First-principles data

Q: What does GGA-PBEsol give for tetragonal CsTlF₂ (No. 123)?
A: The theoretical band gap is 2.92 eV.